Formula	Space group	Method	Result
HgAl2SiAs4	Pmn21	HSE06	calculated band-gap energy 1.8 eV
BeAs₂O₆	P4₂/mnm, tetragonal	HSE06	calculated band-gap energy 3.5 eV
KHI2	R-3m	r²SCANh	static dielectric constant 14
Zn4Se3S	P-43m	G0W0 with spin-orbit coupling	calculated band-gap energy 2.8 eV
LaGd₄Y₃O₈Te₂F₄	P4mm, tetragonal	HSE06	mass per unit volume 6.78 g/cc; energy above the lowest-energy combination of other phases 25 meV per atom
Sb2TeSe2	P-3m1	r²SCAN+rVV10	elastic shear modulus 17 GPa; Young's modulus 43 GPa
Lu₂CO	P4/mmm, tetragonal	G0W0 from r²SCAN	G0W0 electron lifetime at 2 eV 8.2 fs; inelastic mean free path of electrons at 2 eV from one-shot GW 6.5 nm; inelastic mean free path of electrons at 5 eV from one-shot GW 1.5 nm; inelastic lifetime τ of 2 eV holes in the G0W0 approximation 6.4 fs; inelastic mean free path (IMFP) of 2 eV holes from G₀W₀ 3.0 nm
AgBSe₂	Pna2₁, orthorhombic	r²SCAN	V/N 19 Å³/atom